compound & symmetry & system & method & result \\
\hline
NiNb3Se6 & P6322 & (10-11) surface, ending in Se over Se, Nb, Se, Se, Nb, Se, Se, Nb, Se and Ni and, on the other side, ending in Nb over Se, Se, Nb, Se and Ni & r2SCAN & surface energy averaged over both terminations 1.07 J/m2; directionally averaged mean tensile surface stress f 0.5 N/m \\
Cu₂CdSnTe₂S₂ & Fmm2, No. 42 & (001) slab, terminated by a half-occupied layer of Cu over 2 S and, on the other side, terminated by a half-occupied layer of Cu over 2 Te & r2SCAN+rVV10 & surface energy averaged over both terminations 0.43 J/m2; directionally averaged mean tensile surface stress f -0.2 N/m \\
Cu₂CdSiTeSe₃ & Cm, No. 8 & (001) slab, terminated by a half-occupied layer of Cu over 2 Se and, on the other side, terminated by a half-occupied layer of Cu over Te & r2SCAN & surface energy averaged over both terminations 0.29 J/m2; directionally averaged mean tensile surface stress f 0.1 N/m \\
PdPb2 & I4/mcm & (110) surface, ending in 2 Pb over Pb and, on the other side, ending in Pb over 2 Pd & r2SCAN & surface energy averaged over both terminations 0.49 J/m2; directionally averaged mean tensile surface stress f 1.0 N/m \\
BaAgZn & P6̄m2, No. 187 & (101̄0) slab, terminated by a half-occupied layer of Zn over Ba and, on the other side, terminated by a half-occupied layer of Zn over Ag & r2SCAN & surface energy averaged over both terminations 0.70 J/m2; directionally averaged mean tensile surface stress f 0.1 N/m \\
Bi₂Cu₃O₈ & P2₁/c, No. 14 & (010) slab, terminated by Bi over O and, on the other side, terminated by Cu₂O₄ over Bi & r2SCAN & surface energy averaged over both terminations 0.40 J/m2; directionally averaged mean tensile surface stress f 1.1 N/m \\
CuSi₆₄ & R3̄m, No. 166 & (112̄0) slab, terminated by 16 Si over 16 Si and CuSi₁₆ and, on the other side, terminated by 16 Si over CuSi₁₆ & r2SCAN & surface energy averaged over both terminations 1.65 J/m2; directionally averaged mean tensile surface stress f 0.2 N/m \\
TiRh₄Zn₂Al & P4/mmm, No. 123 & (101) slab, terminated by a half-occupied layer of Rh over TiAl and, on the other side, terminated by a half-occupied layer of Rh over 2 Zn & r2SCAN & surface energy averaged over both terminations 2.57 J/m2; directionally averaged mean tensile surface stress f 1.6 N/m \\
YRhIr & Imma, No. 74 & (101) slab, terminated by Ir over Y and, on the other side, terminated by Y over Rh₂Ir & r2SCAN & surface energy averaged over both terminations 2.16 J/m2; directionally averaged mean tensile surface stress f 3.3 N/m \\
Cu₆MgO₈ & Fm3̄m, No. 225 & (331) slab, terminated by 2 O over Cu₃MgO₂ and, on the other side, terminated by O over 3 Cu & r2SCAN & surface energy averaged over both terminations 1.01 J/m2; directionally averaged mean tensile surface stress f 1.0 N/m \\
Mg₂Ga & P6̄2c, No. 190 & (101̄1) slab, terminated by a half-occupied layer of Mg over Mg and Ga & r2SCAN & surface energy averaged over both terminations 0.80 J/m2; directionally averaged mean tensile surface stress f 0.7 N/m \\
sillenite-type bismuth silicon oxide & - & (100) slab, terminated by 2 O over 4 Bi and, on the other side, terminated by 2 O over Bi₂O₂ & r2SCAN & surface energy averaged over both terminations 0.59 J/m2; occupied surface-state level above the bulk VBM 0.31 eV; directionally averaged mean tensile surface stress f -0.3 N/m \\
C₂₄H₂₄Cl₆Cu₂N₄O₈ & P1̄, No. 2 & (010) slab, terminated by 2 N (out of N₂Cl) over a half-occupied layer of H, C₂H (out of C₃OH), H, C, C, H (out of HCl), C, C (out of CH), 2 H (out of CH₂), CH, C (out of CH), CH (out of CH₂) and CH and, on the other side, terminated by H (out of CH₂) over H (out of CH), C (out of CH₂), H (out of CH), Cl (out of HCl), CO (out of C₃OH), a half-occupied layer of H, Cl (out of N₂Cl) and C & r2SCAN+rVV10 & surface energy averaged over both terminations 0.18 J/m2; directionally averaged mean tensile surface stress f 0.0 N/m \\
HfTi₂O & Cmmm, No. 65 & (110) slab, terminated by Hf over Ti and, on the other side, terminated by Ti over O & r2SCAN & surface energy averaged over both terminations 2.69 J/m2; directionally averaged mean tensile surface stress f 1.4 N/m \\
CaYRh₂Zn & Imm2, No. 44 & (101) slab, terminated by Y over 2 Rh and, on the other side, terminated by Zn over Ca & r2SCAN & surface energy averaged over both terminations 1.33 J/m2; directionally averaged mean tensile surface stress f 1.8 N/m \\
MgBeSn₂As₄ & I4̄, No. 82 & (110) slab, terminated by BeSnAs₂ over As and, on the other side, terminated by As over MgSn & r2SCAN+rVV10 & surface energy averaged over both terminations 0.84 J/m2; depth of empty surface states below the conduction band minimum 0.24 eV; directionally averaged mean tensile surface stress f 0.6 N/m \\
CaNi₂Al₈ & Pbam, No. 55 & (110) slab, terminated by 3 Al over Al and, on the other side, terminated by Al over Al & r2SCAN & surface energy averaged over both terminations 1.18 J/m2; directionally averaged mean tensile surface stress f 1.7 N/m \\
Ag₃Sn₂Ge₃P₆ & I4̄3m, No. 217 & (211) slab, terminated by Ag over Ge₂P₂ and, on the other side, terminated by Ag over 2 Sn, P, 2 P and Ge₂P₄ & r2SCAN & surface energy averaged over both terminations 0.79 J/m2; directionally averaged mean tensile surface stress f 1.2 N/m \\
Ba₃Rh₂RuO₉ & R3m, No. 160 & (011̄2) slab, terminated by 2 O over BaO and, on the other side, terminated by BaO over Rh & r2SCAN & surface energy averaged over both terminations 1.12 J/m2; directionally averaged mean tensile surface stress f 0.2 N/m \\
LaMgPtGe₂ & I4̄m2, No. 119 & (103) slab, terminated by a half-occupied layer of Mg over Ge and, on the other side, terminated by a half-occupied layer of Mg over Pt & r2SCAN & surface energy averaged over both terminations 1.07 J/m2; directionally averaged mean tensile surface stress f 1.1 N/m \\
Cu₂GaAlSe₄ & I4̄, No. 82 & (101) slab, terminated by Se over Ga, Se and Al and, on the other side, terminated by Cu over Se, Cu, Se and Al & r2SCAN & surface energy averaged over both terminations 0.45 J/m2; directionally averaged mean tensile surface stress f 0.1 N/m \\
La₅Ti₂O₁₂ & C2/m, No. 12 & (112̄) slab, terminated by TiO₄ over O and 5 La and, on the other side, terminated by O over O & r2SCAN & surface energy averaged over both terminations 0.57 J/m2; directionally averaged mean tensile surface stress f 0.3 N/m \\
Ga₄BiAs₃ & P4̄3m, No. 215 & (111) slab, terminated by a half-occupied layer of Ga over Ga and, on the other side, terminated by a half-occupied layer of Ga over BiAs₃ & r2SCAN+rVV10 & surface energy averaged over both terminations 0.83 J/m2; directionally averaged mean tensile surface stress f 1.3 N/m \\
BaFeNiAs2 & I-4m2 & (101) surface, ending in As over Ni and, on the other side, ending in As over Fe & r2SCAN & surface energy averaged over both terminations 0.87 J/m2; directionally averaged mean tensile surface stress f 0.5 N/m \\